Calculated properties

| Compound | Space group | Case | Method | Calculated band gap [eV] | expt. |
|---|---|---|---|---|---|
| NbWZr2S8 | P3m1 | at 1.5 GPa | r2SCAN+D3(BJ) | 0.00 | - |
| pyrite-type plumbic oxide | - | uniaxially strained by +3% along [001] | TM | 0.00 | unstrained PbO2 (β, P42/mnm): optical gap = 1.7 eV |
| orthorhombic Al₇NiNb₂Ti₂ | #44 | - | r2SCAN | 0.00 | - |
| hexagonal CoTiGe | #189 | pressure: 2.5 GPa | r2SCAN | 0.00 | - |
| Sc4FeSeS2 | P2/m | - | HSE12s | 0.00 | - |
| CaS2 | C2/c | - | GW (G0W0 from PBE) | 2.76 | - |
| tetragonal Al₄IrRh₃ | #123 | - | HISS+SOC | 0.00 | - |
| monoclinic CuScS₂O₈ | #12 | - | HSE06 | 4.21 | - |